Computed values

[DFT-PBEsol] Y2C3N6 in C2/m, Be substituting for C (site 2 of 2), 1 in 9 (remark: doubtful): net magnetic moment of the simulation cell (spin only) = 2 Bohr magnetons, highest spin moment of any atom = 0.863 Bohr magnetons
[DD-r²SCANH] Mg2Zn3S4Se in Cm, neutral magnesium-site vacancy (V_Mg) (next to 3 S and 1 Se), supercell of 30 atoms (remark: doubtful): net magnetic moment of the simulation cell (spin only) = 2 Bohr magnetons
[DFT-PBEsol] Zn3Ta2O8 in C2/c, lutetium atom occupying a tantalum lattice site (Lu_Ta), 1 out of 4: net magnetic moment of the simulation cell (spin only) = 2 Bohr magnetons, highest spin moment of any atom = 0.361 Bohr magnetons
[AM05] alpha-quartz germania, palladium atom occupying a germanium lattice site (Pd_Ge), 1 out of 9: net magnetic moment of the simulation cell (spin only) = 2 Bohr magnetons, highest spin moment of any atom = 0.832 Bohr magnetons
[DFT-r2SCAN] Ca2NI in P63/mmc, neutral calcium-site vacancy (V_Ca), supercell of 32 atoms: net magnetic moment of the simulation cell (spin only) = 2 Bohr magnetons, highest spin moment of any atom = 0.589 Bohr magnetons
[HLE17] NiWO4 in P2/c, Pd substituting for Ni, 12.5% Pd (remark: not the ground state): net magnetic moment of the simulation cell (spin only) = 12 Bohr magnetons, highest spin moment of any atom = 1.625 Bohr magnetons
[DFT-r2SCAN] Ca2IrInN in P4/mmm, manganese atom occupying an iridium lattice site (Mn_Ir), 1 out of 6 (remark: doubtful): net magnetic moment of the simulation cell (spin only) = 2.737 Bohr magnetons
[r²SCAN+rVV10] barium monoaluminate in P6322, lead atom occupying an aluminum lattice site (Pb_Al), dopant: Pb, 8.33%: net magnetic moment of the simulation cell (spin only) = 1 Bohr magnetons, highest spin moment of any atom = 0.191 Bohr magnetons
[r²SCAN+D3(BJ)] SbTeCl in P3m1, neutral antisite tellurium on the chlorine sublattice (Te_Cl), supercell of 27 atoms: net magnetic moment of the simulation cell (spin only) = 1 Bohr magnetons, highest spin moment of any atom = 0.305 Bohr magnetons
[mBEEF] CsTaP2O8 in C2/m, neutral cesium-site vacancy (V_Cs), supercell of 48 atoms (remark: doubtful): net magnetic moment of the simulation cell (spin only) = 1 Bohr magnetons
[r²SCAN+D3(BJ)-ATM] wolframite-type InVO4 in P2/c, Al substituting for V, 1 in 4: net magnetic moment of the simulation cell (spin only) = 2 Bohr magnetons, highest spin moment of any atom = 0.699 Bohr magnetons
[DFT (LDA)] strontium tungstate in C2/c, silver atom occupying a strontium lattice site (Ag_Sr), 1 out of 4: net magnetic moment of the simulation cell (spin only) = 1 Bohr magnetons, highest spin moment of any atom = 0.372 Bohr magnetons
[mBEEF] AgBGeO4 in I-4, Be substituting for B, 1 in 4: net magnetic moment of the simulation cell (spin only) = 1 Bohr magnetons, highest spin moment of any atom = 0.152 Bohr magnetons
[PBEsol+D3(BJ)] GaAlAs2 in P3m1, lead atom occupying a gallium lattice site (Pb_Ga) (site 1 of 3), 1 out of 12 (remark: doubtful): net magnetic moment of the simulation cell (spin only) = 0.294 Bohr magnetons, highest spin moment of any atom = 0.028 Bohr magnetons
[LDA+U] SnPtO4 in I41md, iron atom occupying a platinum lattice site (Fe_Pt), dopant: Fe, 25% (remark: doubtful: the moment doesn't fit the electron count, so bands are partly filled on this k-mesh): net magnetic moment of the simulation cell (spin only) = 4.753 Bohr magnetons, highest spin moment of any atom = 4.146 Bohr magnetons
[TASK] MgY2ZrO6 in P21/c, neutral Mg vacancy, 40-atom cell: net magnetic moment of the simulation cell (spin only) = 2 Bohr magnetons, highest spin moment of any atom = 0.308 Bohr magnetons
[DD-PBE0] Hf2Sn2S3Se5 in P3m1, bismuth atom occupying a selenium lattice site (Bi_Se) (site 3 of 5), 1 out of 15 (remark: doubtful): net magnetic moment of the simulation cell (spin only) = 0.000 Bohr magnetons, highest spin moment of any atom = 0.000 Bohr magnetons
[vdW-DF2] 2H delafossite YCuO2, arsenic atom occupying an oxygen lattice site (As_O), 1 out of 16: net magnetic moment of the simulation cell (spin only) = 1.001 Bohr magnetons, highest spin moment of any atom = 0.224 Bohr magnetons
[DFT-r2SCAN] Rb2MnSe2 in Ibam, copper atom occupying a manganese lattice site (Cu_Mn), 1 out of 6 (remark: not the ground state): net magnetic moment of the simulation cell (spin only) = 24 Bohr magnetons, highest spin moment of any atom = 4.428 Bohr magnetons
[r²SCAN+D3(BJ)] SrMoGeO5 in C2/c, neutral O vacancy (site 1 of 3), 32-atom cell: net magnetic moment of the simulation cell (spin only) = 10 Bohr magnetons, highest spin moment of any atom = 1.701 Bohr magnetons
[RS-DDH] Li8TeSe3O16 in P2, neutral lithium-site vacancy (V_Li) (site 3 of 5), supercell of 28 atoms: net magnetic moment of the simulation cell (spin only) = 1 Bohr magnetons
[DFT-r2SCAN] orthorhombic barium orthosilicate, indium atom occupying a silicon lattice site (In_Si), 1 out of 4: net magnetic moment of the simulation cell (spin only) = 1 Bohr magnetons, highest spin moment of any atom = 0.423 Bohr magnetons
[optB88-vdW] tetragonal barium peroxide in I4/mmm, silicon atom occupying an oxygen lattice site (Si_O), 1 out of 16: net magnetic moment of the simulation cell (spin only) = 2 Bohr magnetons, highest spin moment of any atom = 1.123 Bohr magnetons
[DFT-PBEsol] BeZn3Se4 in P-43m, gallium atom occupying a zinc lattice site (Ga_Zn), 1 out of 12: net magnetic moment of the simulation cell (spin only) = 0.913 Bohr magnetons, highest spin moment of any atom = 0.216 Bohr magnetons